Calculated properties

Compound, Case, Functional, "Average P–Cd bond length (4 bonds of the defect P, 64-site supercell, single k-point) [Å]", "Average Cl–Cd bond length (3 bonds of the defect Cl, 64-site supercell, single k-point) [Å]"
CdTe, "Cl_{Te}–P_{Te}, charge 0, Cs symmetry", RPBE at r2SCAN's lattice, 2.510, 2.817